Simulation summary

Crystal	Symmetry	Theory	Result
KTl2O2F3	R-3m	r²SCAN+rVV10	computed Eg 0.81 eV
intermetallic Sr6NiZn3	Immm, #71	r²SCAN	ΔHf -0.07 eV/atom